Simulation summary

crystal; symmetry; theory; mean electron mass [electron masses]
C16H14N4OS; P-1, no. 2; r²SCAN+rVV10; 17.00